DFT results

Compound	Symmetry	Theory	Result
Cs2TlCd2F7	I4/mmm, #139	r2SCAN	EFG Vzz (Cd) -2.41 ×10²¹ V/m²; asymmetry parameter of the electric field gradient at Cd 0.00
RbSrIrCl6	P312, #149	r2SCAN+rVV10	EFG Vzz (Rb) -2.29 ×10²¹ V/m²; asymmetry parameter of the electric field gradient at Rb 0.00; magnitude of e²qQ/h at the Rb site 7.40 MHz; highest nuclear quadrupole resonance frequency of rubidium 3.70 MHz; EFG Vzz (Sr) 4.72 ×10²¹ V/m²; asymmetry parameter of the electric field gradient at Sr 0.00